crystal & symmetry & system & theory & remark & result & experiment \\
\hline
zinc-blende GaP & F-43m & (110) surface, 15.4 Å film & HSE & - & calculated minimum direct band gap 2.408 eV & bulk GaP (F-43m): smallest direct gap = 2.9 eV (300 K) \\
AgCrTe2 & P-3m1 & (11-20) surface, 6.3 Å film & AM05 & - & calculated band gap 0.00 eV & - \\
Cd3ZnTeSe3 & Amm2, No. 38 & - & HSE06@PBE & - & calculated band gap 1.36 eV & - \\
MoWSi4 & P4/nmm & - & PET-MAD-S 1.6 (machine-learned potential) & without LO-TO splitting & highest phonon wavenumber at q = 0 (without LO–TO splitting) 447 1/cm & - \\